| Formula | Space group | Case | Method | out-of-plane strain normal to (0001) [%] |
|---|---|---|---|---|
| Ti3VAl2C2 | P3m1 | +2% biaxial strain in the (0001) plane | r²SCAN | -1.104 |
| ordered In0.5Ga0.5Sb | P3m1 | -2% biaxial strain in the (0001) plane | PBE | 0.925 |
| ordered Mg0.5Zn0.5O | R-3m | +1% biaxial strain in the (0001) plane | PBE | -0.575 |
| ZrMoCS | P-6m2 | -0.5% biaxial strain in the (0001) plane | PBEsol | 0.413 |
| InAlPBi | R3m | -1.5% biaxial strain in the (0001) plane | PBEsol | 0.870 |
| ZnS | P3m1 | -1.2% biaxial strain in the (0001) plane | PBE | 0.715 |
| Mg3CdZn2O6 | P3m1 | -2% biaxial strain in the (0001) plane | PBE | 1.859 |
| Ti3CN2 | P-3m1 | +1.6% biaxial strain in the (0001) plane | PBE | -0.922 |
| Sn2S2SeTe | P3m1 | -1% biaxial strain in the (0001) plane | PBE+D3(BJ) | 0.949 |
| ordered Ga1.5Al0.5O3 | R3 | +1% biaxial strain in the (0001) plane | PBE | -0.648 |
| CrNbCSi | R3m | -0.8% biaxial strain in the (0001) plane | PBEsol | 0.700 |
| Li2AuP | P63/mmc | +2.4% biaxial strain in the (0001) plane | PBEsol | -0.734 |
| wurtzite InSb | - | -0.8% biaxial strain in the (0001) plane | PBE | 0.392 |
| Hf5CN4 | R-3m | -1.6% biaxial strain in the (0001) plane | PBE | 1.267 |
| Cd2FeClBr5 | P3m1 | -2.25% biaxial strain in the (0001) plane | rVV10 | 2.041 |
| SnReSe4 | P-6m2 | +0.8% biaxial strain in the (0001) plane | rev-vdW-DF2 | -0.701 |